DFT results

Sc2IrO6 (P42/mnm) by PBEsol -> near-Fermi-level density of states (DOS, window half-width ≈ 0.4 eV) 0.613 states/eV per atom
monoclinic PdAgF4 (P21/c), neutral Pd_Ag center, 24-atom supercell by HSE06 -> near-Fermi-level density of states (DOS, window half-width ≈ 0.4 eV) 0.176 states/eV per atom
tetragonal TaNbMo2 (P4/mmm), Hf_Ta center, 1/8 substitution by r2SCAN -> near-Fermi-level density of states (DOS, window half-width ≈ 0.4 eV) 0.738 states/eV per atom
monoclinic Ti3C2N (C2/m), Mo_Ti center (site 2 of 2), 1/15 substitution by r2SCAN -> near-Fermi-level density of states (DOS, window half-width ≈ 0.4 eV) 0.283 states/eV per atom
tetragonal W2Si (I4/mcm), neutral C_i center, 24-atom supercell by revTPSS -> near-Fermi-level density of states (DOS, window half-width ≈ 0.4 eV) 0.532 states/eV per atom
Pt5AlSn (P4/mmm), neutral Pt interstitial, 28-atom cell by HSE12s -> near-Fermi-level density of states (DOS, window half-width ≈ 0.4 eV) 0.342 states/eV per atom
orthorhombic TaTi15Ru12Cu4 (Fmmm) by PBEsol -> near-Fermi-level density of states (DOS, window half-width ≈ 0.4 eV) 0.585 states/eV per atom
monoclinic Mg7AgSi4 (Cm), middle one of the dopant pairs by LDA -> near-Fermi-level density of states (DOS, window half-width ≈ 0.4 eV) 0.284 states/eV per atom
orthorhombic Mo2Rh5Co (Amm2), neutral V_Mo center (site 2 of 2), 32-atom supercell by r2SCAN -> near-Fermi-level density of states (DOS, window half-width ≈ 0.4 eV) 0.757 states/eV per atom, spin polarisation in the vicinity of the Fermi level -3.91 %, net magnetic moment of the simulation cell (spin only) 7.557 Bohr magnetons, highest spin magnetic moment among all atomic sites 1.923 Bohr magnetons
trigonal Au4Ag5InSn2 (P3m1), neutral V_Au center (site 1 of 4), 48-atom supercell by r2SCAN+rVV10 -> near-Fermi-level density of states (DOS, window half-width ≈ 0.4 eV) 0.296 states/eV per atom
rhombohedral Pt2PdNi5 (R3m) by r2SCAN -> near-Fermi-level density of states (DOS, window half-width ≈ 0.4 eV) 0.945 states/eV per atom, spin polarisation in the vicinity of the Fermi level -65.66 %, highest spin magnetic moment among all atomic sites 0.959 Bohr magnetons
trigonal CaYPd8B2 (P-31m), neutral V_B center, 36-atom supercell by PBEsol -> near-Fermi-level density of states (DOS, window half-width ≈ 0.4 eV) 0.382 states/eV per atom
tetragonal HfIr5Al4 (P4/mmm) by PBEsol (remark: doubtful) -> near-Fermi-level density of states (DOS, window half-width ≈ 0.4 eV) 0.208 states/eV per atom
Ti3Sn (Pm-3n), Sb substituting for Sn, 1 in 8 by MS-B86bl -> near-Fermi-level density of states (DOS, window half-width ≈ 0.4 eV) 1.444 states/eV per atom
hexagonal Ti2SiN (P63/mmc) by HSE06 -> near-Fermi-level density of states (DOS, window half-width ≈ 0.4 eV) 0.320 states/eV per atom
Mn5Si3-type Zr5Si3 (P63/mcm), Mn_Si center, 1/12 substitution by r2SCAN+rVV10 -> near-Fermi-level density of states (DOS, window half-width ≈ 0.4 eV) 0.569 states/eV per atom, spin polarisation in the vicinity of the Fermi level 0.14 %, net magnetic moment of the simulation cell (spin only) 3.58 Bohr magnetons, highest spin magnetic moment among all atomic sites 3.643 Bohr magnetons
Ba2Pd6SnP (R-3m), neutral Ba vacancy, 30-atom cell by BEEF-vdW (remark: doubtful: the average over energy may be far from the value at the Fermi level itself, and can even change the other way) -> near-Fermi-level density of states (DOS, window half-width ≈ 0.4 eV) 0.388 states/eV per atom
niobium gallium carbide MAX phase, N_C center, 1/8 substitution by r2SCAN-L -> near-Fermi-level density of states (DOS, window half-width ≈ 0.4 eV) 0.423 states/eV per atom
tetragonal WRuCo2 (P4/mmm) by HSE06 -> near-Fermi-level density of states (DOS, window half-width ≈ 0.4 eV) 0.306 states/eV per atom
Sr2Cu3InGe4 (P-4m2), Hg substituting for In, 1 in 4 by r2SCAN+SOC -> near-Fermi-level density of states (DOS, window half-width ≈ 0.4 eV) 0.317 states/eV per atom
tetragonal Mg3HfZr12 (P4/mmm), neutral Mg_Zr center (site 5 of 5), 32-atom supercell by r2SCAN+D3(BJ)-ATM -> near-Fermi-level density of states (DOS, window half-width ≈ 0.4 eV) 1.063 states/eV per atom
rhombohedral TaS2 (tantalum disulfide) (R-3m), Te_S center (site 2 of 2), 1/16 substitution by HSE06+D3(BJ) -> near-Fermi-level density of states (DOS, window half-width ≈ 0.4 eV) 0.358 states/eV per atom
tetragonal MnFe2Ni2 (P4/mmm), Cr_Fe center (next to 4 Fe, 4 Mn and 4 Ni), 25% Cr substitution by rSCAN (remark: doubtful) -> near-Fermi-level density of states (DOS, window half-width ≈ 0.4 eV) 0.777 states/eV per atom, spin polarisation in the vicinity of the Fermi level -36.18 %, net magnetic moment of the simulation cell (spin only) 16.79 Bohr magnetons, highest spin magnetic moment among all atomic sites 3.620 Bohr magnetons
trigonal Ti2Si2MoC5 (P3m1), Hf_Ti center (site 1 of 2), 1/8 substitution by r2SCAN -> near-Fermi-level density of states (DOS, window half-width ≈ 0.4 eV) 0.296 states/eV per atom
tetragonal Sr2MgCu3As4 (P-4m2), P_As center (site 2 of 3), 1/16 substitution by r2SCAN -> near-Fermi-level density of states (DOS, window half-width ≈ 0.4 eV) 0.156 states/eV per atom
orthorhombic Mg6ZnGa (Amm2), neutral V_Mg center (site 2 of 4), 32-atom supercell by HSE06 -> near-Fermi-level density of states (DOS, window half-width ≈ 0.4 eV) 0.306 states/eV per atom
triclinic La3Y2ScTe6 (P-1) by LDA -> near-Fermi-level density of states (DOS, window half-width ≈ 0.4 eV) 0.634 states/eV per atom
ScPd5Sb (P4/mmm), neutral Sc-on-Pd antisite (10-fold site), 28-atom cell by PBEsol -> near-Fermi-level density of states (DOS, window half-width ≈ 0.4 eV) 0.301 states/eV per atom
hexagonal V3S4 (trivanadium tetrasulfide) (P63/m), Cl_S center (4-fold site), 6.25% Cl substitution by HSE06 -> near-Fermi-level density of states (DOS, window half-width ≈ 0.4 eV) 0.174 states/eV per atom
HfSTe, Br_S center in a sheet, 12.5% Br substitution by LDA -> near-Fermi-level density of states (DOS, window half-width ≈ 0.4 eV) 0.279 states/eV per atom
Zr3TiSeTe7 (P3m1), neutral Se-on-Te antisite (site 7 of 7), 36-atom cell by LDA -> near-Fermi-level density of states (DOS, window half-width ≈ 0.4 eV) 0.441 states/eV per atom
In2BiSe4 (Imma) by HSE06 -> near-Fermi-level density of states (DOS, window half-width ≈ 0.4 eV) 0.227 states/eV per atom